Calculated properties

- clean AlN(10-10) slab, surface Al atom (bonded to 3 N, and to O of the adsorbate; level with the adsorbate-free surface's top heavy atom; one of 2 alike) beside reacted hexafluoroacetylacetone (enol) (split into C5H2F5O2 (on Al and N) and F (on Al)), coverage 1.08 per nm²: r²SCAN ΔSCF on r²SCAN+rVV10 geometries (remark: its lab check passed, but had no case like this; other products may be lower) ΔEB(Al 2p3/2) relative to the substrate line 1.16 eV, Al 2p3/2 XPS shift due to initial-state effects, measured from the substrate's own peak 0.91 eV, final-state component of the Al 2p3/2 CLS (referenced to the substrate line) 0.25 eV